DFT results

r2SCAN+rVV10 predicts that a short-circuited NbN(110)/wurtzite AlN(0001)/NbN(110) capacitor (8 cation planes thick, rock-salt NbN strained to fit the film, abrupt single-domain model, at the interface that the polarization points away from) (remark: not checked against measurements) has an areal density of contacts from the film's N to the electrode's Nb of 13.2 per nm², a shortest length of contacts from the film's N to the electrode's Nb of 2.08 Å, a mean length of contacts from the film's N to the electrode's Nb of 2.33 Å, an areal density of contacts from the film's Al to the electrode's Nb of 18.0 per nm², a shortest length of contacts from the film's Al to the electrode's Nb of 2.68 Å and a mean length of contacts from the film's Al to the electrode's Nb of 3.12 Å.